Computed values

Compound	Case	Method	Remark	Result
outward migration of H at the C54-phase TiSi2(131) surface with mixed Si/Ti termination	axes a < b < c, the most weakly bound atom of an adsorbed layer of 9.5 H atoms/nm² (7 per cell), with the others left on the surface, from its most stable site up to 2.15 Å deep to that on the surface	RPBE on rescaled rev-vdW-DF2 geometries	not checked against measurements	overall electronic energy barrier (w/o ZPVE) 0.19 eV
low-cristobalite SiO2(101) carrying 4.9 single (Q³) SiOH groups per 100 Å²	reaction O-Ga(NMe2)2* + NH3 → O-Ga(NH2)(NMe2)* + HNMe2 (co-reactant's ligand exchange; following O-H* + Ga(NMe2)3 → O-Ga(NMe2)2* + HNMe2; the grafted Ga is bonded to one O and one OH of the surface), 1.63 nm² cell	r²SCAN+rVV10	this method missed its lab check on barriers; a barrierless path may exist; a higher saddle may lie on the way; the path ends above the lowest product, and the step's own rise may be far lower; the saddle covers only a later part of the step	overall barrier height including desorption, max(Ej − Ei) over all states i and later states j 1.51 eV